First-principles data

Crystal & Case & Method & Remark & Host-band free-carrier density normalised to the dopant density \\
\hline
c-SrTiO3:Ge (Pm-3m) with Ge_Ti on 6.25% of Ti sites, 1.0×10²¹ cm⁻³ & periodically doped with neutral impurities, r2SCAN cell parameters from before doping, excluding SOC & TASK on r²SCAN geometries & not checked against measurements & 0.00 \\
MgZnO2, Pmc2₁ phase, with 12.5% of Zn replaced by Sn (2.6 × 10^21 cm^-3) & ordered alloy, periodically repeated neutral dopants, lattice constants fixed at the undoped r2SCAN values, no SOC & HSE06 on r²SCAN geometries & not checked against measurements; the host is distorted throughout the cell; one dopant per cell can't show mixed charge states & 0.00 \\
Sn-doped rutile GeO2 (P42/mnm) with 6.25% of the Ge sites substituted (2.2×10²¹ cm⁻³) & periodically doped with neutral impurities, r2SCAN cell parameters from before doping, excluding SOC & LAK on r²SCAN geometries & not checked against measurements & 0.00 \\
rutile GeO2:W (P42/mnm) with W_Ge on 2.08% of Ge sites, 7.5×10²⁰ cm⁻³ & neutral dopant superlattice, lattice fixed at the undoped r2SCAN value, D2h site, without SOC & LAK on r²SCAN geometries & not checked against measurements; another form is close in energy, and other methods may prefer it; one dopant per cell can't show mixed charge states & 0.00 \\
2H-MoS2 (P63/mmc) with Ru on 4.17% of the Mo sites (7.7×10²⁰ cm⁻³) & bulk layered crystal, periodic array of neutral dopants, at the undoped r2SCAN+rVV10 lattice, site symmetry mm2, no spin-orbit coupling & LAK on r²SCAN+rVV10 geometries & not checked against measurements; another form is close in energy, and other methods may prefer it; one dopant per cell can't show mixed charge states & 0.00 \\
Ga-substituted ZnTe (F-43m, 3.12% Ga occupancy on the Zn site, 5.6×10²⁰ cm⁻³) & without spin-orbit coupling, r2SCAN+rVV10 cell size and shape kept as before doping, periodically spaced neutral dopants & TASK on r²SCAN geometries & not checked against measurements; one dopant per cell can't show mixed charge states & 0.00 \\
In2O3:Bi (Ia-3, 6.25% of In sites, [Bi] = 1.9×10²¹ cm⁻³) & neutral dopants periodically arranged on sites of symmetry -3 with 6-fold oxygen coordination, undoped lattice constants from r2SCAN, SOC omitted & HSE06 on r²SCAN geometries & not checked against measurements; another form is close in energy, and other methods may prefer it; one dopant per cell can't show mixed charge states & 0.00 \\
2H-MoSe2:O (P63/mmc, [O] = 6.7×10²⁰ cm⁻³, 2.08% of Se sites) & non-SOC calculation, bulk layered phase, ordered array of charge-neutral dopants, undoped lattice constants from r2SCAN+rVV10 & LAK on r²SCAN+rVV10 geometries & not checked against measurements & 0.00 \\
3C-SiC (F-43m) containing 1.5×10²¹ cm⁻³ of substitutional Pb_C (3.12% of the C sublattice) & periodically doped with neutral impurities, r2SCAN cell parameters from before doping, excluding SOC & DFT-r2SCAN & not checked against measurements & 0.00 \\
c-ZnS:In (F-43m) with In_Zn on 6.25% of Zn sites, 1.6×10²¹ cm⁻³ & periodically doped with neutral impurities, r2SCAN cell parameters from before doping, excluding SOC & HSE06 on r²SCAN geometries & not checked against measurements; one dopant per cell can't show mixed charge states & 0.00 \\
heavily Sc-doped GaN (P6₃mc) at a doping level of 6.1×10²⁰ cm⁻³ (1.39% of Ga replaced) & periodically doped with neutral impurities, r2SCAN cell parameters from before doping, excluding SOC & LAK on r²SCAN geometries & not checked against measurements & 0.00 \\
4H-SiC (P63mc) doped with 7.6×10²⁰ cm⁻³ Be (1.56% of the C sublattice) & ordered neutral k-site dopants, 4 Si neighbors, undoped-host lattice (r2SCAN), site sym. 3m, w/o SOC & LAK on r²SCAN geometries & not checked against measurements; another form is close in energy, and other methods may prefer it; one dopant per cell can't show mixed charge states & 0.00 \\
Zn2SnO4 (P4122) with Ti on 6.25% of the Sn sites (7.7×10²⁰ cm⁻³) & periodic array of neutral dopants, at the undoped r2SCAN lattice, no spin-orbit coupling & DFT-r2SCAN & not checked against measurements & 0.00 \\
γ-polytype InSe (R3m) where Sn occupies 3.12% of the In sites, dopant density 5.3 × 10²⁰ cm⁻³ & bulk layered crystal, periodic array of neutral dopants, site beside 3 Se and 1 In (in its layer's upper half, along z), at the undoped r2SCAN+rVV10 lattice, site symmetry m, no spin-orbit coupling & TASK on r²SCAN+rVV10 geometries & not checked against measurements; another form is close in energy, and other methods may prefer it; one dopant per cell can't show mixed charge states & 0.00 \\
2H-MoS2:F (P63/mmc, [F] = 3.7×10²⁰ cm⁻³, 1% of S sites) & bulk vdW solid, neutral dopant array, undoped-host lattice parameters from r2SCAN+rVV10, site point group m, SOC off & r²SCAN on r²SCAN+rVV10 geometries & not checked against measurements; another form is close in energy, and other methods may prefer it; one dopant per cell can't show mixed charge states & 0.00 \\
3C polytype of SiC (F-43m) in which zinc substitutes for 1.56% of the silicon atoms (7.6×10²⁰ dopants per cm³) & periodically doped with neutral impurities, r2SCAN cell parameters from before doping, excluding SOC & DFT-r2SCAN & not checked against measurements; one dopant per cell can't show mixed charge states & 0.00 \\